Computed values

Q: What does r²SCAN give for Hf3Ir2Si3 [Cmcm]?
A: The states at the Fermi level per eV per atom of its element (Hf 5d) is 0.79, the states at the Fermi level per eV per atom of its element (Ir 5d) is 0.49 and the states at the Fermi level per eV per atom of its element (Si 3p) is 0.15.

Q: What does r²SCAN+rVV10 give for Y4CO [P2/m, #10]?
A: The states at the Fermi level per eV per atom of its element (Y 4d) is 0.89, the states at the Fermi level per eV per atom of its element (C 2p) is 0.11 and the states at the Fermi level per eV per atom of its element (O 2p) is 0.038.

Q: What does r²SCAN give for CaPd14Bi [P4/mmm]?
A: The states at the Fermi level per eV per atom of its element (Ca 3d) is 0.11, the states at the Fermi level per eV per atom of its element (Pd 4d) is 1.15, the states at the Fermi level per eV per atom of its element (Bi 6s) is 0.10 and the states at the Fermi level per eV per atom of its element (Bi 6p) is 0.39.

Q: What does r²SCAN give for CuRu2(P2O7)2 [P-1, #2]?
A: The states at the Fermi level per eV per atom of its element (Cu 3d) is 0.36, the states at the Fermi level per eV per atom of its element (Ru 4d) is 1.22, the states at the Fermi level per eV per atom of its element (P 3p) is 0.014 and the states at the Fermi level per eV per atom of its element (O 2p) is 0.053.

Q: What does r²SCAN give for hexagonal FeNiGe?
A: The states at the Fermi level per eV per atom of its element (Fe 3d) is 0.74, the states at the Fermi level per eV per atom of its element (Ni 3d) is 0.40, the states at the Fermi level per eV per atom of its element (Ge 4s) is 0.017 and the states at the Fermi level per eV per atom of its element (Ge 4p) is 0.16.

Q: What does r²SCAN give for Ba3Ag4Sn8 [C2/m, #12]?
A: The states at the Fermi level per eV per atom of its element (Ba 5d) is 0.24, the states at the Fermi level per eV per atom of its element (Ag 4d) is 0.049, the states at the Fermi level per eV per atom of its element (Sn 5s) is 0.049 and the states at the Fermi level per eV per atom of its element (Sn 5p) is 0.32.

Task: estimate the r²SCAN+rVV10 result for KNaPo5 [Cm].
Answer: states at the Fermi level per eV per atom of its element (Po 6p) 0.15

Q: What does r²SCAN give for Sc3Ga2Al4 [C2/m, #12]?
A: The states at the Fermi level per eV per atom of its element (Sc 3d) is 0.66, the states at the Fermi level per eV per atom of its element (Ga 4s) is 0.034, the states at the Fermi level per eV per atom of its element (Ga 4p) is 0.20 and the states at the Fermi level per eV per atom of its element (Al 3p) is 0.17.

Q: What does r²SCAN give for YRuCu [Cmcm]?
A: The states at the Fermi level per eV per atom of its element (Y 4d) is 0.64, the states at the Fermi level per eV per atom of its element (Ru 4d) is 0.78 and the states at the Fermi level per eV per atom of its element (Cu 3d) is 0.097.

Q: What does r²SCAN give for HfTaC2 [P4/mmm]?
A: The states at the Fermi level per eV per atom of its element (Hf 5d) is 0.26, the states at the Fermi level per eV per atom of its element (Ta 5d) is 0.43 and the states at the Fermi level per eV per atom of its element (C 2p) is 0.14.

Q: What does r²SCAN+rVV10 give for K2U2TiTe6 [C2/m, #12]?
A: The states at the Fermi level per eV per atom of its element (U 6d) is 0.11, the states at the Fermi level per eV per atom of its element (U 5f) is 0.83, the states at the Fermi level per eV per atom of its element (Ti 3d) is 0.92, the states at the Fermi level per eV per atom of its element (Te 5s) is 0.002 and the states at the Fermi level per eV per atom of its element (Te 5p) is 0.11.

Task: estimate the r²SCAN result for PdZn2 [C2/c, #15].
Answer: states at the Fermi level per eV per atom of its element (Pd 4d) 0.15 and states at the Fermi level per eV per atom of its element (Zn 3d) 0.005

Q: What does r²SCAN give for Sr2In [Cmcm, #63]?
A: The states at the Fermi level per eV per atom of its element (Sr 4d) is 0.43, the states at the Fermi level per eV per atom of its element (In 5s) is 0.031 and the states at the Fermi level per eV per atom of its element (In 5p) is 0.58.

Task: estimate the r²SCAN result for LaAuZn2 [Cmcm, #63].
Answer: states at the Fermi level per eV per atom of its element (La 5d) 1.10, states at the Fermi level per eV per atom of its element (La 4f) 0.12, states at the Fermi level per eV per atom of its element (Au 5d) 0.063 and states at the Fermi level per eV per atom of its element (Zn 3d) 0.009

Task: estimate the r²SCAN result for Cu5Se2S2 [Cm, #8].
Answer: states at the Fermi level per eV per atom of its element (Cu 3d) 0.48, states at the Fermi level per eV per atom of its element (Se 4p) 0.92 and states at the Fermi level per eV per atom of its element (S 3p) 0.72

Task: estimate the r²SCAN result for Ce3Pm4YN8 [R-3m, #166].
Answer: states at the Fermi level per eV per atom of its element (Ce 5d) 0.20, states at the Fermi level per eV per atom of its element (Ce 4f) 1.58, states at the Fermi level per eV per atom of its element (Pm 5d) 0.29, states at the Fermi level per eV per atom of its element (Y 4d) 0.15 and states at the Fermi level per eV per atom of its element (N 2p) 0.039

Task: estimate the r²SCAN result for TiTaMn2 [Fm-3m, #225].
Answer: states at the Fermi level per eV per atom of its element (Ti 3d) 0.26, states at the Fermi level per eV per atom of its element (Ta 5d) 0.20 and states at the Fermi level per eV per atom of its element (Mn 3d) 0.59

Task: estimate the r²SCAN result for CdCr4Se8 [F-43m, #216].
Answer: states at the Fermi level per eV per atom of its element (Cd 4d) 0.011, states at the Fermi level per eV per atom of its element (Cr 3d) 0.18 and states at the Fermi level per eV per atom of its element (Se 4p) 0.21

Q: What does r²SCAN give for La2MgZn5 [Cmcm, #63]?
A: The states at the Fermi level per eV per atom of its element (La 5d) is 1.39, the states at the Fermi level per eV per atom of its element (La 4f) is 0.12 and the states at the Fermi level per eV per atom of its element (Zn 3d) is 0.009.

Task: estimate the r²SCAN result for Mn2Au5 [C2/m].
Answer: states at the Fermi level per eV per atom of its element (Mn 3d) 0.24 and states at the Fermi level per eV per atom of its element (Au 5d) 0.047

Q: What does r²SCAN give for GdPdSn [Pnma, #62]?
A: The states at the Fermi level per eV per atom of its element (Gd 5d) is 0.61, the states at the Fermi level per eV per atom of its element (Gd 4f) is 0.042, the states at the Fermi level per eV per atom of its element (Pd 4d) is 0.24, the states at the Fermi level per eV per atom of its element (Sn 5s) is 0.027 and the states at the Fermi level per eV per atom of its element (Sn 5p) is 0.50.

Task: estimate the r²SCAN result for WPd6Pt2 [C2/m, #12].
Answer: states at the Fermi level per eV per atom of its element (W 5d) 0.72, states at the Fermi level per eV per atom of its element (Pd 4d) 0.57 and states at the Fermi level per eV per atom of its element (Pt 5d) 0.60

Task: estimate the r²SCAN result for SrCo3P2 [C2/m, #12].
Answer: states at the Fermi level per eV per atom of its element (Sr 4d) 0.17, states at the Fermi level per eV per atom of its element (Co 3d) 0.52 and states at the Fermi level per eV per atom of its element (P 3p) 0.15

Q: What does r²SCAN give for W5RuPt4 [P4/mmm, #123]?
A: The states at the Fermi level per eV per atom of its element (W 5d) is 0.61, the states at the Fermi level per eV per atom of its element (Ru 4d) is 0.51 and the states at the Fermi level per eV per atom of its element (Pt 5d) is 0.43.